Simulation summary

Rh diffusion via vacancies in Ta2N [P-31m, No. 162] (replacing tantalum, with a tantalum-site vacancy as its partner) was studied in PBEsol on r2SCAN geometries (remark: not checked against measurements), where its solute–vacancy binding energy (positive = attractive) equals 0.47 eV.
K migration by the vacancy mechanism in NiAl [Pm-3m] (on Al's site, paired with a vacancy of Al) was studied in r²SCAN (remark: not checked against measurements; in the lowest pair an atom of Ni has filled the Al vacancy and left its own site empty), where its solute–vacancy binding energy (positive = attractive) equals 1.08 eV.
Within optB86b-vdW on r2SCAN geometries, Ir diffusion via vacancies in CoSi2 [Fm-3m, No. 225] (from substitutional Ir on the Si sublattice plus an Si vacancy, the most stable pair having Ir on an Co site) (remark: not checked against measurements; the host rearranges differently round the pair and the lone vacancy) is found to have a solute–vacancy binding energy (positive = attractive) of 0.39 eV.
Within PBEsol on r2SCAN geometries, Ag diffusion via vacancies in PtAl2 [Fm-3m, No. 225] (replacing aluminum, with an aluminum-site vacancy as its partner) (remark: not checked against measurements) is found to have a solute–vacancy binding energy (positive = attractive) of 0.01 eV.
Within r²SCAN, K diffusion via vacancies in RuSi [Pm-3m, No. 221] (replacing silicon, with a silicon-site vacancy as its partner) (remark: not checked against measurements; may not be converged with the cell's size) is found to have a solute–vacancy binding energy (positive = attractive) of -0.45 eV.
Cd migration by the vacancy mechanism in ZrN [Fm-3m] (on N's site, paired with a vacancy of N) was studied in RPBE on r2SCAN geometries (remark: not checked against measurements), where its solute–vacancy binding energy (positive = attractive) equals 0.12 eV.
Within PBEsol on r2SCAN geometries, Pt migration by the vacancy mechanism in HfC [Fm-3m] (on C's site, paired with a vacancy of C) (remark: not checked against measurements) is found to have a solute–vacancy binding energy (positive = attractive) of 0.25 eV.
La migration by the vacancy mechanism in Ti2CN [I41/amd] (an ordered alloy, on Ti's site, paired with a vacancy of Ti) was studied in RPBE on r2SCAN geometries (remark: not checked against measurements), where its solute–vacancy binding energy (positive = attractive) equals 0.53 eV.
K diffusion via vacancies in TaN [P-62m, No. 189] (replacing tantalum, with a tantalum-site vacancy as its partner) was studied in optB86b-vdW on r2SCAN geometries (remark: not checked against measurements; may not be converged with the cell's size), where its solute–vacancy binding energy (positive = attractive) equals 1.01 eV.
Within RPBE on r2SCAN geometries, Ge diffusion via vacancies in IrO2 [P4_2/mnm, No. 136] (replacing iridium, with an iridium-site vacancy as its partner) (remark: not checked against measurements) is found to have a solute–vacancy binding energy (positive = attractive) of 0.00 eV.
Os diffusion via vacancies in VN [P-6m2, No. 187] (replacing vanadium, with a vanadium-site vacancy as its partner) was studied in RPBE on r2SCAN geometries (remark: not checked against measurements), where its solute–vacancy binding energy (positive = attractive) equals 0.57 eV.
Within optB86b-vdW on r2SCAN geometries, Ir migration by the vacancy mechanism in ScAl [Pm-3m] (on Al's site, paired with a vacancy of Al) (remark: not checked against measurements) is found to have a solute–vacancy binding energy (positive = attractive) of 0.30 eV.
Within PBEsol on r2SCAN geometries, Zr diffusion via vacancies in MoC [P-6m2, No. 187] (replacing molybdenum, with a molybdenum-site vacancy as its partner) (remark: not checked against measurements) is found to have a solute–vacancy binding energy (positive = attractive) of 0.52 eV.
Au diffusion via vacancies in Ru2Al3 [I4/mmm, No. 139] (from substitutional Au on the Al sublattice plus an Al vacancy, the most stable pair having Au on an Ru site) was studied in r²SCAN (remark: not checked against measurements; the host rearranges differently round the pair and the lone vacancy), where its solute–vacancy binding energy (positive = attractive) equals 0.47 eV.
Y diffusion via vacancies in W2C [P-31m, No. 162] (replacing tungsten, with a tungsten-site vacancy as its partner) was studied in PBEsol on r2SCAN geometries (remark: not checked against measurements), where its solute–vacancy binding energy (positive = attractive) equals 0.36 eV.
In diffusion via vacancies in Ni2Al3 [P-3m1, No. 164] (replacing aluminum, with an aluminum-site vacancy as its partner) was studied in optB86b-vdW on r2SCAN geometries (remark: not checked against measurements; the host rearranges differently round the pair and the lone vacancy; in the lowest pair an atom of Ni has filled the Al vacancy and left its own site empty), where its solute–vacancy binding energy (positive = attractive) equals 0.51 eV.
Within PBEsol on r2SCAN geometries, Y diffusion via vacancies in RuAl [Pm-3m, No. 221] (replacing ruthenium, with a ruthenium-site vacancy as its partner) (remark: not checked against measurements) is found to have a solute–vacancy binding energy (positive = attractive) of 0.19 eV.
Cd migration by the vacancy mechanism in Ti2AlN [P63/mmc] (on Al's site, paired with a vacancy of Al) was studied in PBEsol on r2SCAN geometries (remark: not checked against measurements), where its solute–vacancy binding energy (positive = attractive) equals 0.04 eV.
Rh diffusion via vacancies in TiB2 [P6/mmm, No. 191] (replacing titanium, with a titanium-site vacancy as its partner) was studied in r²SCAN (remark: not checked against measurements; may not be converged with the cell's size), where its solute–vacancy binding energy (positive = attractive) equals 0.61 eV.
Sn diffusion via vacancies in Mo3Si [Pm-3n, No. 223] (replacing molybdenum, with a molybdenum-site vacancy as its partner) was studied in PBEsol on r2SCAN geometries (remark: not checked against measurements), where its solute–vacancy binding energy (positive = attractive) equals 1.65 eV.
Within optB86b-vdW on r2SCAN geometries, Ir migration by the vacancy mechanism in TiC [Fm-3m] (on C's site, paired with a vacancy of C) (remark: not checked against measurements) is found to have a solute–vacancy binding energy (positive = attractive) of 0.56 eV.
Within RPBE on r2SCAN geometries, In migration by the vacancy mechanism in Pd2Si [P-62m] (on Pd's site, paired with a vacancy of Pd) (remark: not checked against measurements; the host rearranges differently round the pair and the lone vacancy) is found to have a solute–vacancy binding energy (positive = attractive) of 0.35 eV.
Within r²SCAN, Zn migration by the vacancy mechanism in RuTi [Pm-3m] (on Ru's site, paired with a vacancy of Ru) (remark: not checked against measurements) is found to have a solute–vacancy binding energy (positive = attractive) of 0.05 eV.
Sb migration by the vacancy mechanism in OsAl [Pm-3m] (on Os's site, paired with a vacancy of Os) was studied in PBEsol on r2SCAN geometries (remark: not checked against measurements), where its solute–vacancy binding energy (positive = attractive) equals 0.28 eV.